## O vacancy with added H and OH near the interface of amorphous SiO2 on monolayer MoS2, depth in a-SiO2 = 1.8 Å, relative to interface 1
r²SCAN+rVV10 results
remark: one site in one model; shallow levels aren't counted; a lower structure may be missing
equilibrium defect charge for any Fermi-level position within the band gap of monolayer MoS2: 0.00 e

## hydroxylated (-111) surface of monoclinic HfO2 with 2.3 terminal OH/nm² and 2.3 bridging OH/nm², band of the skeletal bend at C bonded to three C and Ru (2 modes per cell) at the reacting site after the step O-H* + Ru(EtCp)(dmpd) → O-Ru(EtCp)* + Hdmpd (dmpd = 2,4-dimethylpentadienyl), cell covering 1.3 square nanometres
r²SCAN+rVV10 results
remark: not checked against measurements; the product may have lower forms
IR intensity per cell with the field normal to the surface: 3.6 km/mol

## CH3CH(CH3)NCHCNCH(CH3)CH3 adsorbed on Co/Si-terminated CoSi(100) precovered with 12.8 Si per nm², 1.56 nm² cell
rev-vdW-DF2 results
remark: this method missed its lab check on clean surfaces
reaction energy to form it from the gases CH4, NH3 and H2: 5.92 eV
ΔΔE_ads vs. clean surface (positive = weaker binding): 0.42 eV

## hydroxylated (0001) slab of wurtzite ZnO (bridging OH: 5.6 nm⁻²), surface O atom (bonded to H and Zn, and to Si of the adsorbate; donating an H bond to O; 0.6 Å above the adsorbate-free surface's top heavy atom) beside intact adsorbed trisilylamine, adsorbed at an areal density of 0.92/nm²
r²SCAN ΔSCF on r²SCAN+rVV10 geometries results
remark: its lab check passed, but had no case like this; the slab has an unscreened polarization field; the slab's own field lowers the top's lines by roughly 0.2 eV against the substrate's; at best metastable, as a reacted form is lower; a bond of the surface opens
O 1s BE (vs. E_vac of the adsorbate-free surface, one-point calibration to experiment): 534.58 eV
O 1s CLS relative to the substrate component: 1.31 eV
initial-state component of the O 1s binding energy shift with respect to the substrate line: 0.19 eV

## OH adsorbed on the Al/Cu-terminated (101) surface of θ-CuAl2
rev-vdW-DF2 results
remark: this method missed its lab check
E_form using H2O gas and H2 gas as references: -1.19 eV

## α-arsenic triselenide, Cd on the As site, Wyckoff position 4e, coordinated by 3 Se at 2.42 Å on average
HSE06 results
remark: not checked against measurements
(+/−) charge transition level above the VBM: 0.69 eV
(+/−) charge transition level below the CBM: 1.35 eV

## F on O's site in amorphous Ga2O3
DD-PBE0 results
remark: a learned potential made the glass; not checked against measurements
site-to-site standard deviation of the +1/-1 thermodynamic transition level: 0.18 eV

## an extra Mn atom in amorphous Si3N4, charge +3, Fermi level at mid-gap, mean over cells' lowest sites
r²SCAN+rVV10 on r²SCAN geometries results
remark: not checked against measurements; a learned potential made the glass; charge or spin leaves the guest in some cells; the guest binds to a flaw of the glass in some cells; the glass settled further in some cells
solution energy relative to bulk Mn: 2.62 eV
formation energy with μ_Mn set to the energy of an isolated Mn atom: -0.83 eV

## thermal ALD of TiSi2 on Si/Ti-terminated C54-TiSi2(131) (axes a < b < c) from TiCpCl3, then SiCl4, then H2, doses: 10 Pa for 2 s then 100 Pa for 10 s then 100 Pa for 10 s, with 5 s purges
a mean-field microkinetic model on rev-vdW-DF2 (worse than guessing on published processes) results
remark: this model missed its lab check; the model has no sink for the precursor's carbon, so any that stays limits growth; some by-products' volatility is assumed; self-limited growth, with solid SiC favoured
net Si gain per ALD cycle at a substrate temperature of 400 °C: 0.64 atoms/nm²
net Ti gain per ALD cycle at a substrate temperature of 400 °C: 0.33 atoms/nm²

## insertion reaction WO2Cl2 + GeH2 → WO2(GeH2Cl)Cl in the gas phase
r²SCAN-D4//ωB97X-D3(BJ) results
remark: the same calculation in ωB97M-V missed its lab check on activation energies
H(TS) − ΣH(isolated starting reactants) at 298 K for step 2 of 2 on the singlet path: -133.9 kJ/mol

## amorphous indium zinc oxide with an atomic In:Zn ratio of 1:5, In atom (neighbours O at 2.18, 2.18, 2.19, 2.19, 2.21 and 2.27 Å; nearest metal Zn at 3.11 Å; 6.16 Å from the defect) at an O vacancy holding one H (charge 0; as H on metal; the missing O was bonded to 1 In and 3 Zn; nearest metals Zn at 1.9 Å, Zn at 2.2 Å, Zn at 2.2 Å, In at 2.7 Å and Zn at 3.1 Å)
r2SCAN results
remark: not checked against measurements; a learned potential made the glass; it may ionize in a larger cell; this method's Ga and In couplings were 30 to 70% too small in two measured radicals; the isotropic part lacks core polarization; this form is never the stable one in HSE06
¹¹⁵In Fermi contact hyperfine coupling: 74.4 MHz
weakest principal hyperfine coupling to the indium-115 nucleus: 72.9 MHz
¹¹⁵In A-tensor principal value (middle by absolute value): 73.2 MHz
strongest principal hyperfine coupling to the indium-115 nucleus: 77.0 MHz

## Pb-doped In2O3 (Ia-3, 6.25% of In sites substituted, 1.9×10²¹ cm⁻³), q = 0 dopants repeated periodically, site bonded to 6 O, r2SCAN lattice constants of the undoped host, site point group 2
r2SCAN results
remark: not checked against measurements; another form is close in energy, and other methods may prefer it
average distance from Pb to its nearest neighbors: 2.262 angstrom
shortest bond length around Pb: 2.200 angstrom
longest Pb nearest-neighbor bond length: 2.308 angstrom
off-centre displacement of lead: 0.02 angstrom
avg. NN bond length of the replaced host atom (undoped): 2.189 angstrom
mean Δa/a0 (free cell): 0.512 %

## an SnS-type monolayer of SnGeSSe (Ge and Se above, Sn and S below), uniform polarization reversal at fixed lattice, s is the path length over all atoms
r²SCAN+rVV10 results
remark: not checked against measurements
ΔE(s = 0 → 0.17 Å): 36.2 meV per 4-atom cell
ΔE(s = 0 → 0.41 Å): 169.4 meV per 4-atom cell
ΔE(s = 0 → 0.63 Å): 177.6 meV per 4-atom cell
ΔE(s = 0 → 0.81 Å): 151.2 meV per 4-atom cell
ΔE(s = 0 → 1.01 Å): 196.9 meV per 4-atom cell
ΔE(s = 0 → 1.21 Å): 253.7 meV per 4-atom cell

## H-covered Ge(111) with one adatom bound to each topmost Ge, etch step (*Ge)SiBr3 → *GeBr + SiBr2(g) (SiBr2 leaving), computational cell spanning 1.25 nm² in the surface plane
transition-state theory on HSE06-D3(BJ)//r²SCAN+rVV10 with a ωB97M-V cluster correction results
remark: r2SCAN+rVV10 missed its lab check on barriers; the products lie above the transition state; the saddle may be that of another motion; this method's largest rise lies between other states
log₁₀ k at 25 °C (barrier crossing, k in s⁻¹): -13.9
log₁₀ k at 250 °C (barrier crossing, k in s⁻¹): -2.1
log₁₀ k at 600 °C (barrier crossing, k in s⁻¹): 4.1

## α-cristobalite SiO2(101) slab bearing 4.9 single silanols (≡Si-OH) per square nanometer of surface, band of the symmetric Sn-N stretch of N bonded to two C and Sn (mixed with the skeletal bend at N bonded to two C and Sn; one mode per cell) at the reacting site after the step O-SiMe3* + Sn(NMe2)4 → O-Sn(NMe2)3* + SiMe3(NMe2) (earlier: SiMe3(NMe2) binds at O-H and loses NMe2 as HNMe2), cell covering 1.6 square nanometres
r²SCAN+rVV10 results
remark: such values missed their lab check in r2SCAN+rVV10; the product may have lower forms
harmonic frequency: 501 1/cm
harmonic vibrational frequency upon H-to-D isotopic substitution: 445 1/cm

## vanadium disilicide (VSi2) [P6222, hexagonal], random distribution of silicon vacancies, 18% Si-site defects, equivalent to 12.2 in every 100 lattice sites, spins initialized ferromagnetically
r²SCAN on PBEsol geometries results
remark: some moments ended antiparallel, which may not be the lowest order; the lattice partly rebuilt itself on relaxing; a cell changed shape, which a film might not allow; this functional tends to overestimate metals' moments
average magnitude of the atomic magnetic moments: 0.09 Bohr magnetons
largest absolute magnetic moment on any atom: 1.36 Bohr magnetons

## N2H4 on rutile TiO2(110) with a fluorinated surface of 5.2 terminal and 5.2 bridging F per nm², molecular adsorption, coverage 0.87 nm⁻²
r²SCAN+rVV10 results
remark: the surface is metastable, as it has a lower form
total Bader charge summed over the adsorbate atoms, net of nuclear charge: 0.36 e
VL shift upon adsorption: -0.75 eV

## β-Si3N4(0001) with 6.0 × 10¹⁴ OH/cm² and 6.0 × 10¹⁴ NH/cm², etch step (*N)2(*NH)SiF + HCl(g) → (*N)(*NH)SiClF + *NH (HCl breaking the Si-N back bond (to *N)), computational cell spanning 1.50 nm² in the surface plane
r²SCAN+rVV10 results
remark: not checked against measurements; the surface is metastable, as it has a lower form
E_ads of the reactant (negative if bound): -0.38 eV

## amorphous indium gallium oxide with an atomic In:Ga ratio of 3:1, In atom (neighbours O at 2.11, 2.14, 2.16 and 2.21 Å; nearest metal In at 2.90 Å; 2.14 Å from the defect) with the most spin in its sphere at an O vacancy with one H 3.4 Å away (charge 0; as H on metal; the missing O was bonded to 2 In and 1 Ga; the metals nearest to the vacant site are In at 2.0 Å, In at 2.1 Å, In at 3.4 Å, In at 3.5 Å and In at 3.7 Å)
r2SCAN results
remark: not checked against measurements; a learned potential made the glass; this method's Ga and In couplings were 30 to 70% too small in two measured radicals; the isotropic part lacks core polarization; this form is never the stable one in HSE06
¹¹⁵In Fermi contact hyperfine coupling: 2528 MHz
weakest principal hyperfine coupling to the indium-115 nucleus: 2459 MHz
¹¹⁵In A-tensor principal value (middle by absolute value): 2463 MHz
strongest principal hyperfine coupling to the indium-115 nucleus: 2663 MHz

## ZnF2(110), ligand transfer F* + SOCl2 → Cl* + SOFCl, which hands Cl to a top Zn atom (originally bonded to 5 F), 1.65 nm² cell
HSE06-D3(BJ)//r²SCAN+rVV10 results
remark: not checked against measurements
reactant adsorption energy before reaction (negative means binding): -0.90 eV
reaction energy from the separated reactants to the separated products: -0.22 eV
energy change from the separated reactants to the products as adsorbed, desorption not included: -0.38 eV
energy of the desorbed gaseous product relative to its adsorbed state: 0.17 eV
ΔE_rxn (separated reactants → separated products, lowest-energy surface configuration found): -0.32 eV

## an extra Ir atom in silicon-rich hydrogenated amorphous silicon nitride (SiN:H) with 13% H, charge 0, mean over cells
DD-PBE0 on r²SCAN geometries results
remark: not checked against measurements; the glass is a bond-switching model; a lower path may be missing
migration barrier over 10 Å from the lowest-energy site: 4.36 eV

## Zr substituting for Co at the coincidence interface of Si-terminated CoSi2(111) with Ta-terminated WC-type TaN(0001), areal solute density 1/0.86 nm⁻², commensurate 7:12 surface cells, θ = 10.9°, ε(TaN) = -2.2%, -2.2%
RPBE results
remark: the same calculation in r2SCAN missed its lab check; an idealized interface, with no sites tried inside the TaN; the conductor would break within itself first
Rice-Wang change in cleavage work per impurity atom (negative when embrittling), impurity left on the TaN side of the cleaved interface: 1.22 eV

## the reaction AlCl* → Al* + Cl* on Al/Rh-terminated RhAl(110) precovered with 5.9 Cl per nm², 1.01 nm² cell
RPBE//rev-vdW-DF2 results
remark: this method puts whole depositions too far uphill; an adsorbed state may be short-lived
ΔE_rxn (species adsorbed separately): 1.77 eV

## amorphous indium gallium oxide with an atomic In:Ga ratio of 1:1, O atom (bonded to 3 In and 1 Ga; to 2 In and 1 Ga without the defect; 3.33 Å from the defect) at an O vacancy holding one H (charge -1; as H on metal; the missing O was bonded to 2 In and 1 Ga; nearest metals Ga at 1.5 Å, In at 1.8 Å, In at 2.3 Å, Ga at 3.0 Å and Ga at 3.3 Å)
LAK on r²SCAN geometries results
remark: such values missed their lab check; a learned potential made the glass; it may ionize in a larger cell; metals trap two of the electrons, and in HSE06 such forms are almost never as stable as charge +1
oxygen-17 quadrupolar coupling C_Q: 3.69 MHz